Simulation summary

When CdYF₅ [C2/c, #15] is calculated with r2SCAN meta-GGA, the theoretical density is 5.64 g/cm3, the energy relative to the most stable decomposition products is 77 meV atom⁻¹ and the E_coh is 4.92 eV atom⁻¹.
We ran HSE06 hybrid DFT on AlInAg₂Te₄ [I4̄, #82] and found that its calculated smallest direct gap is 1.48 eV.
We ran r2SCAN meta-GGA on KVF6 [R-3m] and found that its EST(h⁺) is 1.46 eV and its position of the hole polaron level relative to the valence band edge is 3.41 eV.
We ran r²SCAN+rVV10 on CuTe₂Br [P2₁/c, #14] and found that its theoretical density is 5.74 g/cm3, its energy relative to the most stable decomposition products is -40 meV atom⁻¹ and its E_coh is 2.89 eV atom⁻¹.